First-principles data

Cs$_3$HgSn$_4$ (#59); DFT (r2SCAN); plasma frequency: 1.60 eV; rms Fermi velocity: 3.31 ×10⁵ m/s; resistivity times mean free path: 66.2 ×10⁻¹⁶ Ω m²; lowest plasma frequency: 0.78 eV; highest plasma frequency: 2.40 eV; resistivity times mean free path along best axis: 29.7 ×10⁻¹⁶ Ω m²
Sr$_6$AuZn$_2$ (#12); DFT (r2SCAN); formation energy: -0.23 eV per atom
NiHfCl$_6$ (#163); hybrid DFT (HSE06); calculated band gap: 4.56 eV
Y$_8$ZnTe$_4$S$_3$ (#166); r2SCAN+rVV10; shear modulus: 40.8 GPa; Young's modulus: 103 GPa; Poisson ratio: 0.27; density: 5.66 g/cm³; hydrostatic bulk modulus: 73.8 GPa; universal anisotropy index: 1.4
La$_2$TaIr$_4$Ge$_3$ (#115); DFT (r2SCAN); interband ε2 (3 eV): 17; interband ε2 (5 eV): 11
Cu3POSe3 (Cm); hybrid DFT (HSE06); calculated least direct gap: 1.52 eV; calculated band gap with spin-orbit coupling: 1.28 eV
Sr2AgAu6Ga (C2/m); DFT (r2SCAN); states at Fermi level with spin-orbit coupling: 0.32 per eV per atom
Cs2NaTlI4 (P2/m); r2SCAN shifted to the HSE06 gap with spin–orbit coupling; onset of direct absorption at 1 per μm: 3.81 eV; calculated onset above band gap: 0.14 eV; onset of direct absorption at 10 per μm: 4.05 eV; direct absorption at 589 nm: 0.00 per μm; efficiency of an ideal solar cell 0.5 μm thick by direct absorption: 0.2 %
Rb$_2$CaCdCl$_6$ (#225); r2SCAN+rVV10; volume: 29.0 Å³ per atom
Tl$_2$Cu(SeO$_3$)$_2$ (#12); r2SCAN+U+rVV10; formation energy: -0.88 eV per atom
Y$_2$CoRhAl$_4$ (#38); DFT (r2SCAN); field gradient Vzz (Co): -2.39 ×10²¹ V/m²; field gradient's asymmetry (Co): 0.51; quadrupole coupling size (Co): 24.3 MHz; highest NQR line (Co): 5.07 MHz; field gradient Vzz (Rh): 5.14 ×10²¹ V/m²; field gradient's asymmetry (Rh): 0.05
Li$_4$OsO$_5$ (#87); DFT (r2SCAN); electrons per atom (filled shells, Os 5d): 5.1; band centre from the valence band top (filled shells, Os 5d): -5.37 eV; electrons per atom (filled shells, O 2p): 5.1; band centre from the valence band top (filled shells, O 2p): -3.55 eV
Rb$_2$Zn$_3$S$_4$ (#72); r2SCAN with spin–orbit coupling; valence split off energy: 0.065 eV; valence spin splitting: 0.00 meV; valence spin splitting coefficient α: 0.00 eV Å; conduction spin splitting: 0.00 meV; conduction spin splitting coefficient α: 0.00 eV Å
Li$_2$CuInF$_8$ (#65); r2SCAN shifted to the HSE06 gap; refractive index at long wavelengths: 1.57; electronic permittivity: 2.48; refractive index at 589 nm: 1.61; birefringence at long wavelengths: 0.089; birefringence at 589 nm: 0.108; Abbe number: 22
Sr$_2$O(CN$_2$) (#166); DFT (r2SCAN); quadrupole coupling size (N): 0.775 MHz; highest NQR line (N): 0.581 MHz
TiW$_3$Fe$_8$ (#156); DFT (r2SCAN); magnetic moment: 1.63 μB per atom
MoNi$_6$Zn (#123); DFT (r2SCAN); bulk modulus: 222 GPa
ScV$_2$Pt$_9$ (#123); DFT (r2SCAN); volume: 15.1 Å³ per atom
Ba3Sr3Ca (P63/m); DFT (r2SCAN); nearest neighbours (Ba–Ca): 4.25 Å; nearest neighbours (Sr–Sr): 4.26 Å
TiSn$_2$O$_6$ (#136); DFT (r2SCAN); hole mass (in the ab plane): 1.5 m_e; hole mass (along c): 1.9 m_e
Cs2Pa3PuO12 (R-3m); DFT (r2SCAN); energy above hull: 27 meV/atom; cohesive energy: 6.41 eV/atom; density: 6.43 g/cm³; formation energy with spin-orbit coupling: -3.247 eV/atom
HfNiCuAl (P-6m2); DFT (r2SCAN); interband ε2 (0.5 eV): 57; interband ε2 (0.75 eV): 51; interband ε2 (1 eV): 24; interband ε2 (1.25 eV): 13; interband ε2 (1.5 eV): 14; interband ε2 (2 eV): 16
Ca$_3$Si$_8$P$_{14}$ (#14); DFT (r2SCAN); elastic constant (C11): 138 GPa; elastic constant (C12): 19.7 GPa; elastic constant (C13): 22.5 GPa; elastic constant (C22): 87.4 GPa; elastic constant (C23): 38.7 GPa; elastic constant (C33): 110 GPa
FrLiMnS2 (I-4m2); r2SCAN+rVV10; mean Bader basin volume (Fr): 38.6 Å³; mean Bader basin volume (Li): 3.3 Å³; mean Bader basin volume (Mn): 13.8 Å³; mean Bader basin volume (S): 32.5 Å³